Computed values

Compound & Space group & Theory & Rigidity modulus [GPa] & Young modulus [GPa] \\
\hline
NiCo3 & Pm-3m & r²SCAN & 87 & 230 \\
TiSmO2N & Pmn21 & r²SCAN & 107 & 269 \\
Nb6Ti5ZnO26 & P2/m & r²SCAN & 60 & 162 \\
YOF & Pnma & r²SCAN & 48 & 130 \\
Ta8Ba5Te9 & Cmmm & r²SCAN & 20 & 52 \\
Ce2SrO4 & Cmcm & r²SCAN & 40 & 105 \\
MgNiO3 & P-31c & r²SCAN+U+rVV10 & 99 & 253 \\
Mg26CaO27 & Fm-3m & r²SCAN+rVV10 & 133 & 314 \\